First-principles data

amorphous In-Ga-Zn oxide (In:Ga:Zn = 1:2:1), O atom (neighbours Ga at 1.80 Å (which has 3 O), Zn at 1.93 Å (4 O), In at 2.18 Å (6 O); 4.39 Å from the defect) at an O vacancy holding one H (charge 0; as H on metal; the missing O was bonded to 1 In and 2 Ga; nearest metals Ga at 1.9 Å, In at 2.1 Å, Ga at 2.6 Å, Zn at 2.7 Å and In at 3.3 Å); LAK on r2SCAN geometries (remark: not checked against measurements; a learned potential made the glass; this form is never the stable one in HSE06); ¹⁷O isotropic hyperfine coupling constant: -28.4 MHz; smallest-magnitude ¹⁷O A-tensor principal component: -19.8 MHz; ¹⁷O hyperfine coupling A$_{yy}$ (intermediate-magnitude principal value): -20.5 MHz; largest-magnitude principal component of the oxygen-17 hyperfine interaction: -45.0 MHz
amorphous In-Ga-Zn oxide (In:Ga:Zn = 2:1:2), O atom (neighbours Ga at 1.83 Å (which has 5 O), Zn at 1.88 Å (4 O), In at 2.12 Å (6 O); 2.44 Å from the defect) at interstitial H (charge 0; as H on metal; nearest metals Zn at 1.7 Å, Zn at 2.0 Å, In at 3.1 Å, Ga at 3.1 Å and Zn at 3.3 Å); LAK on r2SCAN geometries (remark: a learned potential made the glass; the structure isn't a minimum in HSE06; this form is never the stable one in HSE06); ¹⁷O isotropic hyperfine coupling constant: -51.0 MHz; smallest-magnitude ¹⁷O A-tensor principal component: -23.0 MHz; ¹⁷O hyperfine coupling A$_{yy}$ (intermediate-magnitude principal value): -23.0 MHz; largest-magnitude principal component of the oxygen-17 hyperfine interaction: -106 MHz
amorphous gallium-zinc oxide (1:1 Ga:Zn), O atom (neighbours Ga at 1.84 Å (which has 3 O), Zn at 1.92 Å (4 O), Zn at 1.95 Å (4 O); 3.33 Å from the defect) at an O vacancy holding one H (charge 0; as H on metal; the missing O was bonded to 2 Ga and 1 Zn; nearest metals Ga at 1.6 Å, Ga at 2.0 Å, Zn at 2.2 Å, Ga at 3.3 Å and Ga at 3.5 Å); HSE06 on r2SCAN geometries (remark: not checked against measurements; a learned potential made the glass; it may ionize in a larger cell; this form is never the stable one in HSE06); ¹⁷O isotropic hyperfine coupling constant: -67.9 MHz; smallest-magnitude ¹⁷O A-tensor principal component: -57.5 MHz; ¹⁷O hyperfine coupling A$_{yy}$ (intermediate-magnitude principal value): -58.0 MHz; largest-magnitude principal component of the oxygen-17 hyperfine interaction: -88.2 MHz
amorphous multicomponent oxide with In, Ga and Zn cations in a mole ratio of 1:3:6, O atom (neighbours Ga at 1.87 Å (which has 3 O), Ga at 1.96 Å (5 O), Zn at 2.19 Å (4 O), In at 2.32 Å (6 O); 4.8 Å from the defect) at an O vacancy holding one H (charge 0; as H on metal; the missing O was bonded to 1 Ga and 3 Zn; nearest metals Ga at 1.8 Å, Zn at 1.9 Å, Zn at 2.2 Å, Zn at 2.7 Å and Zn at 3.3 Å); LAK on r2SCAN geometries (remark: not checked against measurements; a learned potential made the glass; this form is never the stable one in HSE06); ¹⁷O isotropic hyperfine coupling constant: -43.9 MHz; smallest-magnitude ¹⁷O A-tensor principal component: -33.7 MHz; ¹⁷O hyperfine coupling A$_{yy}$ (intermediate-magnitude principal value): -33.9 MHz; largest-magnitude principal component of the oxygen-17 hyperfine interaction: -64.2 MHz
amorphous multicomponent oxide with In, Ga and Zn cations in a mole ratio of 4:2:3, O atom (neighbours Ga at 1.86 Å (which has 3 O), In at 2.10 Å (5 O), In at 2.32 Å (5 O), In at 2.54 Å (6 O); 2.24 Å from the defect) at an O vacancy (charge +1; the missing O was bonded to 2 In and 1 Ga; nearest metals Ga at 1.7 Å, In at 2.0 Å, In at 2.1 Å, In at 3.1 Å and Ga at 3.2 Å); HSE06 on r2SCAN geometries (remark: not checked against measurements; a learned potential made the glass; this form is never the stable one in HSE06); ¹⁷O isotropic hyperfine coupling constant: -72.6 MHz; smallest-magnitude ¹⁷O A-tensor principal component: -62.8 MHz; ¹⁷O hyperfine coupling A$_{yy}$ (intermediate-magnitude principal value): -63.5 MHz; largest-magnitude principal component of the oxygen-17 hyperfine interaction: -91.5 MHz
amorphous InGaZnO$_4$, O atom (neighbours Ga at 1.86 Å (which has 3 O), In at 2.18 Å (5 O), In at 2.19 Å (5 O); 3.08 Å from the defect) at an O vacancy (charge +1; the missing O was bonded to 1 In, 1 Ga and 1 Zn; nearest metals Ga at 1.7 Å, Zn at 2.1 Å, In at 2.4 Å, Zn at 3.0 Å and Ga at 3.5 Å); r²SCAN (remark: not checked against measurements; a learned potential made the glass; this form is never the stable one in HSE06); ¹⁷O isotropic hyperfine coupling constant: -55.8 MHz; smallest-magnitude ¹⁷O A-tensor principal component: -44.6 MHz; ¹⁷O hyperfine coupling A$_{yy}$ (intermediate-magnitude principal value): -44.8 MHz; largest-magnitude principal component of the oxygen-17 hyperfine interaction: -77.9 MHz
amorphous multicomponent oxide with In, Ga and Zn cations in a mole ratio of 1:1:2, O atom (neighbours Zn at 1.95 Å (which has 4 O), Zn at 1.98 Å (4 O), Zn at 1.98 Å (4 O), In at 2.24 Å (4 O); 3.75 Å from the defect) at an O vacancy (charge +1; the missing O was bonded to 2 In and 1 Ga; nearest metals In at 2.1 Å, Ga at 2.5 Å, In at 2.6 Å, Zn at 3.1 Å and In at 4.0 Å); HSE06 on r2SCAN geometries (remark: not checked against measurements; a learned potential made the glass; this form is never the stable one in HSE06); ¹⁷O isotropic hyperfine coupling constant: -69.1 MHz; smallest-magnitude ¹⁷O A-tensor principal component: -55.0 MHz; ¹⁷O hyperfine coupling A$_{yy}$ (intermediate-magnitude principal value): -55.3 MHz; largest-magnitude principal component of the oxygen-17 hyperfine interaction: -96.9 MHz
amorphous indium-gallium oxide (1:5 In:Ga), O atom (neighbours Ga at 1.81 Å (which has 4 O), In at 2.13 Å (5 O), In at 2.13 Å (6 O); 2.44 Å from the defect) at interstitial H (charge 0; as H on metal; nearest metals Ga at 2.2 Å, In at 2.8 Å, Ga at 2.8 Å, Ga at 3.0 Å and Ga at 3.1 Å); r²SCAN (remark: a learned potential made the glass; the structure isn't a minimum in HSE06; this form is never the stable one in HSE06); ¹⁷O isotropic hyperfine coupling constant: -27.7 MHz; smallest-magnitude ¹⁷O A-tensor principal component: -12.5 MHz; ¹⁷O hyperfine coupling A$_{yy}$ (intermediate-magnitude principal value): -12.9 MHz; largest-magnitude principal component of the oxygen-17 hyperfine interaction: -57.9 MHz